Calculated properties

Calculations on the RbTiSe$_{2}$ (001) surface [#15] (11.0 Å thin film) with r2SCAN meta-GGA yield an ionization potential of 4.11 eV.
Calculations on a substitutional cobalt impurity at the magnesium site (CoMg) in hexagonal MgB$_{2}$ (1-in-8 replacement) with OFR2 yield a density of electronic states g(E) within roughly 0.4 eV on either side of the Fermi level of 0.231 states/eV per atom.